DFT results

Crystal & Space group & Case & Functional & Remark & Result \\
\hline
bare AlN(10-10) & - & band of the Al-N stretch of N bonded to Al and two C (mixed with the motion of the slab's own bonds; one mode per cell) at the reacting site after the step SiMe3(NMe2) → SiMe3* + NMe2*, 0.9 nm² cell & GGA-PBEsol & the product may have lower forms & mean length of the stretching bonds 1.835 Å \\
SiH-covered Si-terminated MnP-type RhSi(011) (cell setting b < a < c) & - & 1.58 nm² cell & optB88-vdW//rev-vdW-DF2 & not checked against measurements & mean formation energy per adsorbate (13.3 per nm², against SiH4(g) and H2(g)) -0.24 eV \\
clean (0001) surface of cobalt & - & reaction [C5H14NSi]* + Ru(EtCp)2 → EtCp* + [C5H14NSi]Ru(EtCp)* (Ru(EtCp)2 = bis(ethylcyclopentadienyl)ruthenium) at a full inhibitor layer of (dimethylamino)trimethylsilane (bound by SiMe3(NMe2) → SiC5H14N* + ½ H2; 2.0 per nm²), less one molecule per cell,, 1.47 nm² cell, gas at 10 Pa & transition-state theory on rev-vdW-DF2//r2SCAN+rVV10 & not checked against measurements; from a constrained structure, not a true saddle; with estimated vibrations & log10 of the rate constant of the reaction from the adsorbed state in s⁻¹ (250 °C) -24.5 \\
the gas-phase dissociation S2Cl2⁺ → SSCl + Cl⁺ & - & parent molecule: disulfur dichloride & ωB97M-V//ωB97X-D3(BJ) & not checked against measurements & dissociation energy at 0 K 5.86 eV \\
pristine copper (100) substrate & - & Si atom (in SiH2; bonded to 2 H, and to 4 Cu of the surface) of reacted SiH4 (split into SiH2 (on Cu) and 2 × H (on Cu)), coverage 0.99 per nm² & RPBE ΔSCF on r2SCAN+rVV10 geometries & not checked against measurements; other products may be lower & core-level Si 2p3/2 binding-energy shift (relative to Si bonded to 4 H in gaseous SiH4, after adding the adsorbate-free surface's work function) -2.64 eV \\
Ge-centred dangling bond with O₂Ge back-bonds near the interface of GeO2 on Ge(001), model #2 & - & 1.1 Å into the amorphous GeO2 from interface 1, total charge 0, reaction: Ge• + HF → Ge-F + H & RPBE & one path at one site in one model; a route with other bond changes is lower; an end point may not be fully relaxed; more than one step, with one saddle converged; not checked against measurements & energy of the transition state relative to the neutral dangling bond alone and HF in the gas 2.07 eV \\
cleavage of chlorine from surface-bound SiClI2, with SiI2 and Cl both staying adsorbed, on tetragonal MoSi2(112) terminated by silicon & - & - & rev-vdW-DF2 & the saddle is mainly another motion than the bond's breaking & Cl-Si distance in the transition state (breaking bond) 2.28 Å; magnitude of the transition state's imaginary frequency (rigid slab) 1 cm-1; net Bader charge on the adsorbate in the transition state -0.43 e; zero-point correction to the forward barrier -0.01 eV \\
bare Mo(110) & - & reaction [C5H4N]* + Mo(NtBu)2(NMe2)2 → NMe2* + [C5H4N]Mo(NtBu)2(NMe2)* (Mo(NtBu)2(NMe2)2 = bis(tert-butylimido)bis(dimethylamido)molybdenum) at a full inhibitor layer of pyridine (bound by pyridine → C5H4N* + ½ H2; 4.6 per nm²), 1.54 nm² cell & r2SCAN+rVV10 & not checked against measurements; from a constrained structure, not a true saddle & transition-state energy (relative to the separated reactants) 4.33 eV; activation barrier (from the adsorbed state) 5.11 eV \\
gaseous SnMe3Et & - & name: ethyltrimethyltin & ωB97M-V//ωB97X-D3(BJ) & - & C 2p share of the orbital emptied by vertical ionization 65 %; Sn 5p share of the orbital emptied by vertical ionization 17 %; H 1s share of the orbital emptied by vertical ionization 13 %; root-mean-square radius of the orbital emptied by vertical ionization 2.0 Å \\
adsorbate-free TiN(100) & - & ordered monolayer of the phosphonic acid C4H11O3P (R-PO(OH)2 → RPO3H* + ½ H2, R = butyl), 3.74 molecules per nm², 1 per cell & r2SCAN+rVV10 on rev-vdW-DF2 geometries & not checked against measurements & reaction energy per molecule (from the uncoated surface and the gas, negative if favourable) -3.64 eV; work function of the uncoated surface 2.79 eV \\
Al7BN8 & Cm & interstitial Zn (Zn_i), an ordered alloy & DD-RSH-CAM & a lower state may be missing; the guest may have taken a host atom's site; this method missed its lab check & transition level above valence band (+2/+1) 3.44 eV; transition level below conduction band (+2/+1) 2.47 eV; transition level above valence band (+1/0) 4.14 eV; transition level below conduction band (+1/0) 1.78 eV \\
CH3CHCH2 on the Si-terminated (111) surface of CoSi2 & - & - & r2SCAN+rVV10//rev-vdW-DF2 & the same calculation in rev-vdW-DF2 missed its lab check & adsorption energy (negative if bound) -0.95 eV; formation energy (against CH4(g) and H2(g)) 2.21 eV \\